Simulation summary

1. Au4Ga3Sn3 in P3m1, No. 156: r²SCAN density 10.45 g/cm^3, energy relative to the most stable decomposition products 15 meV atom⁻¹, cohesive energy per atom 3.33 eV atom⁻¹, DOS at the Fermi level 0.33 per eV per atom
2. CuAlSn2P4 in I-4, No. 82: r2SCAN+rVV10 density 4.30 g/cm^3, energy relative to the most stable decomposition products 0 meV atom⁻¹, cohesive energy per atom 3.90 eV atom⁻¹
3. V8GeSi9As6 in P4mm, No. 99: r²SCAN density 5.78 g/cm^3, energy relative to the most stable decomposition products 48 meV atom⁻¹, cohesive energy per atom 4.60 eV atom⁻¹, DOS at the Fermi level 0.35 per eV per atom
4. BaDyCuSe3 in Cmcm, No. 63: r2SCAN+rVV10 density 6.56 g/cm^3, energy relative to the most stable decomposition products -64 meV atom⁻¹